Computed values

GGA-PBEsol run on orthorhombic HfSb in Cmcm, orthorhombic, r2SCAN-relaxed structure, a < b < c finished: vF (Fermi-surface average) = 2.77 ×10⁵ m/s
HSE06 hybrid DFT run on hexagonal ZnMgY in P6̄2m, hexagonal, at the r2SCAN equilibrium geometry finished: vF (Fermi-surface average) = 4.80 ×10⁵ m/s
GGA-PBEsol run on orthorhombic CuCa₂ in Pnma, orthorhombic, r2SCAN-optimized geometry with lattice parameters b < a < c (remark: without dispersion, so weakly bound layers or chains may lie too far apart) finished: vF (Fermi-surface average) = 4.29 ×10⁵ m/s
HSE06 hybrid DFT run on V2H in I41/amd, r2SCAN structure finished: vF (Fermi-surface average) = 4.96 ×10⁵ m/s
GGA-PBEsol run on orthorhombic CuMg₂ in Fddd, orthorhombic, r2SCAN-relaxed structure, a < b < c finished: vF (Fermi-surface average) = 9.18 ×10⁵ m/s
LAK run on tetragonal Ni₁₁Hf₉ in I4/m, tetragonal, at the r2SCAN equilibrium geometry finished: vF (Fermi-surface average) = 2.87 ×10⁵ m/s
HSE06 hybrid DFT run on AlB2-type lutetium diboride, at the r2SCAN equilibrium geometry finished: vF (Fermi-surface average) = 8.52 ×10⁵ m/s
GGA-PBEsol run on Ba3Hg10In in Immm, r2SCAN structure, axes a < b < c finished: vF (Fermi-surface average) = 5.11 ×10⁵ m/s
GGA-PBEsol run on hexagonal sodium thallide in P6₃/mmc, hexagonal, at the r2SCAN equilibrium geometry finished: vF (Fermi-surface average) = 6.31 ×10⁵ m/s
r2SCAN meta-GGA run on tetragonal Bi₂AuLa in P4/nmm, tetragonal, at the r2SCAN equilibrium geometry (remark: without dispersion, so weakly bound layers or chains may lie too far apart) finished: vF (Fermi-surface average) = 8.68 ×10⁵ m/s
r2SCAN meta-GGA run on NP-SnPtLa, r2SCAN-optimized geometry with lattice parameters b < a < c finished: vF (Fermi-surface average) = 3.81 ×10⁵ m/s
r²SCAN + SOC run on rhombohedral Ni₁₂BaB₆ in R3̄m, rhombohedral, at the r2SCAN equilibrium geometry finished: vF (Fermi-surface average) = 2.76 ×10⁵ m/s
r2SCAN meta-GGA run on AuCu3-type Pt₃Lu, at the r2SCAN equilibrium geometry finished: vF (Fermi-surface average) = 5.33 ×10⁵ m/s
r²SCAN + SOC run on cubic PtCaSi in P2₁3, cubic, at the r2SCAN equilibrium geometry finished: vF (Fermi-surface average) = 5.93 ×10⁵ m/s
HSE06 hybrid DFT run on orthorhombic NiZr₃O in Cmcm, orthorhombic, at the r2SCAN equilibrium geometry, lattice constants ordered a < c < b finished: vF (Fermi-surface average) = 4.45 ×10⁵ m/s
r2SCAN meta-GGA run on cubic PdSc in Pm3̄m, cubic, at the r2SCAN equilibrium geometry finished: vF (Fermi-surface average) = 7.34 ×10⁵ m/s
r2SCAN meta-GGA run on Zr5Sn4 in P63/mcm, r2SCAN structure finished: vF (Fermi-surface average) = 3.94 ×10⁵ m/s
r2SCAN meta-GGA run on LaAuCd in P-62m, r2SCAN structure finished: vF (Fermi-surface average) = 4.31 ×10⁵ m/s
GGA-PBEsol run on orthorhombic AlAuY in Pnma, orthorhombic, r2SCAN-optimized geometry with lattice parameters b < a < c finished: vF (Fermi-surface average) = 4.37 ×10⁵ m/s
GGA-PBEsol run on LuCu2 in Imma, r2SCAN structure, axes a < b < c finished: vF (Fermi-surface average) = 5.82 ×10⁵ m/s
GGA-PBEsol run on hexagonal ZnSrSi in P6₃/mmc, hexagonal, at the r2SCAN equilibrium geometry finished: vF (Fermi-surface average) = 4.71 ×10⁵ m/s
r2SCAN meta-GGA run on tetragonal Ga₅CoY in P4/mmm, tetragonal, at the r2SCAN equilibrium geometry finished: vF (Fermi-surface average) = 7.76 ×10⁵ m/s
HSE06 hybrid DFT run on cubic Zn₄Pd₁₃La₆ in Im3̄m, cubic, at the r2SCAN equilibrium geometry finished: vF (Fermi-surface average) = 4.79 ×10⁵ m/s
GGA-PBEsol run on tetragonal Ru₂CaGe₂ in I4/mmm, tetragonal, at the r2SCAN equilibrium geometry finished: vF (Fermi-surface average) = 3.91 ×10⁵ m/s
r²SCAN + SOC run on orthorhombic YGe₃ in Cmcm, orthorhombic, r2SCAN cell and atomic positions, with b > a > c finished: vF (Fermi-surface average) = 9.07 ×10⁵ m/s
HSE06 hybrid DFT run on rhombohedral Ga₇Rb in R3̄m, rhombohedral, at the r2SCAN equilibrium geometry finished: vF (Fermi-surface average) = 6.46 ×10⁵ m/s
GGA-PBEsol run on rhombohedral Rh₃ScSi₇ in R3̄c, rhombohedral, at the r2SCAN equilibrium geometry finished: vF (Fermi-surface average) = 3.84 ×10⁵ m/s
r2SCAN meta-GGA run on tetragonal Al₂Au₂Sr in P4/nmm, tetragonal, at the r2SCAN equilibrium geometry finished: vF (Fermi-surface average) = 7.08 ×10⁵ m/s
GGA-PBEsol run on tetragonal CdHg₂ in I4/mmm, tetragonal, at the r2SCAN equilibrium geometry (remark: the lattice has imaginary phonons at 295 K in one or more functionals) finished: vF (Fermi-surface average) = 13.9 ×10⁵ m/s
GGA-PBEsol run on NiPd2Te2 in Ibam, r2SCAN structure, axes c < a < b finished: vF (Fermi-surface average) = 4.60 ×10⁵ m/s
GGA-PBEsol run on Ti2Ni-type RhHf₂, at the r2SCAN equilibrium geometry finished: vF (Fermi-surface average) = 2.12 ×10⁵ m/s
r²SCAN + SOC run on hexagonal Nb₃PbS₆ in P6₃/mcm, hexagonal, at the r2SCAN equilibrium geometry finished: vF (Fermi-surface average) = 3.62 ×10⁵ m/s